With r²SCAN+rVV10, we obtain for Mg5CrAs4 (P21/c) a largest atomic moment of 3.66 μB, a magnetisation of 0.23 T and a lead of parallel spins over the best other order of 2 meV per magnetic atom.